Simulation summary

Crystal & Space group & System & expt. & Method & Remark & Result \\
\hline
HoSH & P-6m2 & - & - & DFT (PBEsol) & - & calculated density 7.696 g/cm³; average nearest-neighbor distance 2.348 angstrom; unit-cell parameter a 3.677 angstrom; lattice parameter c 3.648 angstrom; mean distance d_avg of the 12 nearest atoms from the S site 2.799 angstrom \\
Ti2CoSb & P21/m, #11 & - & - & DFT (r2SCAN) & - & calculated density 6.765 g/cm³; average nearest-neighbor distance 2.439 angstrom; unit-cell parameter a 5.395 angstrom; b 3.649 angstrom; lattice parameter c 7.221 angstrom; β (conventional cell) 107.3 deg \\
SnV4CGe4 & I-4m2, #119 & - & - & DFT (r2SCAN) & - & calculated density 5.069 g/cm³; average nearest-neighbor distance 2.364 angstrom; unit-cell parameter a 4.000 angstrom; lattice parameter c 25.60 angstrom; mean distance d_avg of the 4 nearest atoms from the V site 2.387 angstrom \\
NbPSe & P4/nmm, #129 & - & - & DFT (PBEsol) & - & calculated density 6.380 g/cm³; average nearest-neighbor distance 2.553 angstrom; unit-cell parameter a 3.399 angstrom; lattice parameter c 9.140 angstrom; mean distance d_avg of the 9 nearest atoms from the Nb site 2.713 angstrom \\
Sr4N4ClF & C2 & - & - & DFT (r2SCAN) & - & calculated density 4.047 g/cm³; average nearest-neighbor distance 2.039 angstrom; unit-cell parameter a 14.09 angstrom; b 4.114 angstrom; lattice parameter c 6.727 angstrom; β (conventional cell) 104.0 deg \\
Mn5In & Cmmm & - & - & DFT (PBEsol) & - & calculated density 8.761 g/cm³; average nearest-neighbor distance 2.417 angstrom; unit-cell parameter a 3.833 angstrom; b 10.08 angstrom; lattice parameter c 3.822 angstrom; mean distance d_avg of the 14 nearest atoms from the In site 2.762 angstrom \\
CoFe2Zn & P4mm, #99 & - & - & DFT (PBEsol) & - & calculated density 8.620 g/cm³; average nearest-neighbor distance 2.431 angstrom; unit-cell parameter a 2.877 angstrom; lattice parameter c 5.492 angstrom; mean distance d_avg of the 12 nearest atoms from the Fe site 2.565 angstrom \\
Ti3NbCo4 & R-3m & - & - & DFT (PBEsol) & - & calculated density 7.610 g/cm³; average nearest-neighbor distance 2.460 angstrom; unit-cell parameter a 4.101 angstrom; lattice parameter c 21.22 angstrom; mean distance d_avg of the 14 nearest atoms from the Nb site 2.774 angstrom \\
Rb2Li2ZrS4 & C2 & - & - & DFT (PBEsol) & - & calculated density 2.876 g/cm³; average nearest-neighbor distance 2.587 angstrom; unit-cell parameter a 11.57 angstrom; b 11.94 angstrom; lattice parameter c 7.383 angstrom; β (conventional cell) 113.7 deg \\
W5Cr4 & I4/mmm, #139 & - & - & DFT (r2SCAN) & - & calculated density 14.86 g/cm³; average nearest-neighbor distance 2.595 angstrom; unit-cell parameter a 9.098 angstrom; lattice parameter c 3.043 angstrom; mean distance d_avg of the 14 nearest atoms from the W site 2.813 angstrom \\
KAsS3 & Immm & - & - & hybrid DFT (HSE06) & - & calculated density 2.376 g/cm³; average nearest-neighbor distance 2.406 angstrom; unit-cell parameter a 7.113 angstrom; b 8.649 angstrom; lattice parameter c 9.553 angstrom; mean distance d_avg of the 18 nearest atoms from the K site 3.938 angstrom \\
K2MnF5 & P4/mmm & - & K2MnF5 (phase not stated): density = 2.985 g/cm³ (298 K) & DFT (PBEsol) & not the ground state & calculated density 2.786 g/cm³; average nearest-neighbor distance 2.144 angstrom; unit-cell parameter a 5.797 angstrom; lattice parameter c 4.046 angstrom; mean distance d_avg of the 10 nearest atoms from the K site 2.888 angstrom \\
ordered In0.375Ga0.625As & R3m, #160 & ordered, space group R3m, 25% unlike pairs & - & DFT (r2SCAN) & - & calculated density 5.390 g/cm³; average nearest-neighbor distance 2.492 angstrom; unit-cell parameter a 4.124 angstrom; lattice parameter c 81.11 angstrom \\
BaSnV2O8 & P-3m1, #164 & - & - & DFT (r2SCAN) & - & calculated density 4.099 g/cm³; average nearest-neighbor distance 1.820 angstrom; unit-cell parameter a 5.584 angstrom; lattice parameter c 7.289 angstrom; mean distance d_avg of the 6 nearest atoms from the Sn site 2.034 angstrom \\
MgZrNi2Sb2 & R3m & - & - & DFT (r2SCAN) & - & calculated density 7.050 g/cm³; average nearest-neighbor distance 2.601 angstrom; unit-cell parameter a 4.290 angstrom; lattice parameter c 21.12 angstrom; mean distance d_avg of the 10 nearest atoms from the Mg site 2.865 angstrom \\
ZrS5 & Cmcm & - & - & r2SCAN+D3(BJ) & - & calculated density 3.136 g/cm³; average nearest-neighbor distance 2.305 angstrom; unit-cell parameter a 3.504 angstrom; b 13.14 angstrom; lattice parameter c 11.57 angstrom; mean distance d_avg of the 8 nearest atoms from the Zr site 2.596 angstrom \\
Mn2AlSi & I4/mmm, #139 & collinear AFM, moments changing sign from one (110) plane to the next & - & DFT (PBEsol) & - & calculated density 5.940 g/cm³; average nearest-neighbor distance 2.468 angstrom \\
MnCr2B4 & Immm, #71 & - & - & DFT (r2SCAN) & - & calculated density 5.968 g/cm³; average nearest-neighbor distance 1.928 angstrom; unit-cell parameter a 2.942 angstrom; b 2.955 angstrom; lattice parameter c 12.94 angstrom; mean distance d_avg of the 12 nearest atoms from the Mn site 2.284 angstrom \\
In4NAsSb2 & P3m1, #156 & - & - & DFT (r2SCAN) & - & calculated density 5.821 g/cm³; average nearest-neighbor distance 2.526 angstrom; unit-cell parameter a 4.266 angstrom; lattice parameter c 14.33 angstrom; average distance from the In site to the atoms in its nearest-neighbour shell 2.603 angstrom \\
TaTi3Si2 & Fmm2, #42 & - & - & DFT (r2SCAN) & - & calculated density 6.776 g/cm³; average nearest-neighbor distance 2.576 angstrom; unit-cell parameter a 4.954 angstrom; b 8.655 angstrom; lattice parameter c 8.705 angstrom; mean distance d_avg of the 15 nearest atoms from the Ta site 2.987 angstrom \\
Ag3NO4 & P-43m, #215 & - & - & DFT (r2SCAN) & - & calculated density 6.413 g/cm³; average nearest-neighbor distance 1.742 angstrom; unit-cell parameter a 4.703 angstrom; mean distance d_avg of the 4 nearest atoms from the N site 1.386 angstrom \\
W3ZrS8 & P-6m2 & - & - & r2SCAN+D3(BJ) & - & calculated density 6.579 g/cm³; average nearest-neighbor distance 2.444 angstrom; unit-cell parameter a 3.257 angstrom; lattice parameter c 24.70 angstrom; mean distance d_avg of the 6 nearest atoms from the Zr site 2.502 angstrom \\
MgZrCo2 & Fm-3m, #225 & +4.5% biaxial strain parallel to (110) & - & DFT (r2SCAN) & - & calculated density 6.393 g/cm³; average nearest-neighbor distance 2.634 angstrom; shortest Co nearest-neighbour distance 2.633 angstrom; longest Co bond length in the first coordination shell 2.772 angstrom; out-of-plane strain normal to (110) -3.239 % \\
Ir3Ni2Cu & P4mm, #99 & - & - & DFT (PBEsol) & - & calculated density 16.73 g/cm³; average nearest-neighbor distance 2.547 angstrom; unit-cell parameter a 2.674 angstrom; lattice parameter c 10.52 angstrom; mean distance d_avg of the 12 nearest atoms from the Ir site 2.633 angstrom \\